DFT results

the reaction CH3CH2CH2C* → CH3CH2CHC* + H* on Ru(10-11) by rev-vdW-DF2 → C-H distance in the transition state (breaking bond) 1.67 Å, magnitude of the transition state's imaginary frequency (rigid slab) 763 cm-1, net Bader charge on the adsorbate in the transition state -0.56 e, zero-point correction to the forward barrier -0.13 eV
a-InGaZnO (In:Ga:Zn = 5:1:3), O atom (bonded to 1 In and 3 Zn; 2.95 Å from the defect) at interstitial H (charge +1; as a hydroxyl; nearest metals Zn at 2.6 Å, In at 2.8 Å, Zn at 2.8 Å, In at 2.9 Å and Ga at 3.0 Å) by HSE06 on r2SCAN geometries (remark: such values missed their lab check; a learned potential made the glass; includes a lasting rearrangement of the glass) → quadrupole coupling C_Q of ¹⁷O 1.89 MHz